Simulation summary

1. orthorhombic InTe₂ (indium telluride) (Pnnm), (010) surface: r²SCAN+rVV10 E_vac − E_F 4.4 eV
2. tetragonal Na-Pt-Zn compound NaPt₂Zn₄ (100) surface (P4₂/mnm): RPBE (remark: relaxed again to a volume 9% larger than its try's) H adsorption energy (RPBE) -0.01 eV
3. orthorhombic Sr-Pd-Cd compound SrPdCd₄ (210) surface (Pmma): r2SCAN meta-GGA E_surf 0.8 J/m2
4. TiV2O7 (Pa-3): r2SCAN meta-GGA net spin moment 0.0 μB/atom
5. Mg4Cu (I4/m): OFR2 average volume per atom 19 Å^3/atom
6. orthorhombic Ra-Mg-Pt compound RaMg₂Pt (Cmcm): r²SCAN+rVV10 average volume per atom 28 Å^3/atom
7. monoclinic Mg-Ag-Ga compound Mg₂Ag₅Ga₃ (C2/c): r2SCAN meta-GGA average volume per atom 18 Å^3/atom
8. hexagonal Lu-Co-Al compound Lu₂CoAl₃ (P6₃/mmc): r2SCAN meta-GGA modulus of elasticity in shear 73 GPa, Young's modulus (Y) 175 GPa
9. tetragonal Eu-Ni-In compound EuNiIn₅ (P4/mmm), Hᵢ: r2SCAN meta-GGA E_bind (single H interstitial) -0.53 eV, effective volume of one added hydrogen atom 5.6 Å³, change in total magnetic moment of the cell on adding one H atom 0.00 μB
10. orthorhombic potassium metaaluminate, Be_Al: r²SCAN, against HSE06's band edges energy separation between the deepest defect level and the nearest band edge 2.23 eV, acceptor level above the VBM 2.23 eV, classical barrier for nonradiative carrier capture 1.14 eV, E_peak of the acceptor emission 2.39 eV
11. AgSbTeO6 (P-31c): the study of doping limits (r²SCAN, against HSE06's band edges) n-type dopability limit below the conduction-band minimum (CBM) 0.06 eV, p-type doping limit above the VBM 0.75 eV
12. orthorhombic Ba-Pd-Zn compound BaPd₂Zn₃ (Cmcm): r2SCAN meta-GGA net spin moment 0.0 μB/atom
13. Zn8CrTa7O28 (P1): r2SCAN meta-GGA (remark: the magnetic order is undecided) maximum magnetic moment on an individual atom 0.82 μB, net magnetization 0.02 T, energy advantage of parallel spin alignment over the best alternative arrangement 0.0 meV per magnetic atom
14. cubic TlUF₆ (thallium uranium fluoride) (Fm3̄m), (110) surface: r²SCAN+rVV10 (remark: perhaps lowered by a distortion) E_surf 0.1 J/m2
15. tetragonal Cr₅Si₃ (chromium silicide) (I4/mcm), (110) surface, spin polarization neglected: DFT (PBEsol) E_vac − E_F 4.9 eV
16. rhombohedral RbHf₂Sb₃O₁₂ (R3̄c): DD-RSH-CAM with spin-orbit coupling calculated bandgap 7.2 eV
17. monoclinic Cu-In compound CuIn₃ (011) surface (P2₁/m): r2SCAN meta-GGA E_surf 0.5 J/m2
18. monoclinic ZnMnSi₂O₆ (C2/c): r²SCAN+rVV10 calculated bandgap 2.2 eV
19. orthorhombic Ca-Pd-Sn compound CaPdSn₂ (Cmcm): r2SCAN meta-GGA ΔH_f -0.7 eV per atom
20. orthorhombic In₃Te (indium telluride) (Imma), (001) surface: RPBE E_vac − E_F 3.7 eV
21. chalcopyrite magnesium silicon arsenide: HSE06 with spin-orbit coupling where it matters, averaged at 300 K, over all directions HSE06 mean hole effective mass m_h* 0.38 m_0
22. orthorhombic silver tetrathiophosphate (Ag₃PS₄) (Pmn2₁): HSE06 with spin-orbit coupling where it matters, at 300 K hole density-of-states effective mass (HSE06) 1.02 m_0
23. hexagonal Fe₃GaSi₂ (iron gallium silicide) (P6/mmm), face: (0 0 1): r2SCAN meta-GGA minimum surface energy among terminations of the (001) plane 1.14 J/m2, (001) work function for the energetically most favorable termination 4.93 eV
24. MnP-type palladium monogermanide (Pnma), Hᵢ: r2SCAN meta-GGA E_bind (single H interstitial) -1.11 eV, effective volume of one added hydrogen atom 5.4 Å³, change in total magnetic moment of the cell on adding one H atom 0.00 μB
25. orthorhombic strontium tetraborate (SrB₄O₇) (Pmn2₁): r2SCAN meta-GGA modulus of elasticity in shear 131 GPa, Young's modulus (Y) 310 GPa
26. Ca2SeS (P-4m2): r²SCAN+rVV10 modulus of elasticity in shear 6 GPa, Young's modulus (Y) 17 GPa
27. hexagonal dipalladium silicide (Pd₂Si) (P6̄2m): r2SCAN meta-GGA crystallographic density D_x 9.44 g cm⁻³, formation energy with respect to competing phases -103 meV atom⁻¹, E_coh 4.97 eV per atom, density of states at the Fermi energy 0.20 per eV per atom; vs experimental value: density = 9.6 g/cm³
28. orthorhombic Y₃CBi (001) surface (Cmmm): r2SCAN meta-GGA E_surf 0.9 J/m2
29. monoclinic YAl₇N₈ (yttrium aluminum nitride) (Cm), Ca_Al: the study of a defect (r²SCAN, along one configuration coordinate) defect luminescence FWHM at 300 K 0.55 eV, defect Huang-Rhys factor S 11.1
30. Ti4ZnGe7 (I-4m2), (001) surface: DFT-LDA E_surf 1.5 J/m2
31. LiYF4 (I41/a): HSE06 hybrid DFT calculated lowest direct bandgap 10.42 eV; vs experimental value: optical gap = 10.5 eV (host band transition energy)
32. monoclinic Cu₂ZnGeTe₃S (010) surface (Cm): r2SCAN meta-GGA ΔE_ads of undissociated CH₄ at the r²SCAN level -0.10 eV